Calculated properties

| crystal | space group | system | functional | remark | net p spin on the atom (in its PAW sphere) [electrons] |
|---|---|---|---|---|---|
| ferroelectric orthorhombic hafnium oxide | - | $\mathrm{F_{O}}$–$\mathrm{Ti_{Hf}}$, charge +2, spin 1/2, on the O site with 3 Hf at a mean 2.10 Å, about C1 symmetry, nucleus: O with 3 Hf at 2.05 to 2.17 Å, 2.78 Å from the atom with the most spin | hybrid DFT (HSE06) | the electron may be partly the host's own | 0.022 |
| wurtzite gallium nitride | P6$_{3}$mc, No. 186 | $\mathrm{F_{N}}$–$\mathrm{Mn_{Ga}}$, charge -1, spin 5/2, about C1 symmetry, nucleus: N with 3 Ga at 1.89 to 1.92 Å and 1 Mn at 2.09 Å, 2.09 Å from the atom with the most spin | hybrid DFT (HSE06) | - | 0.021 |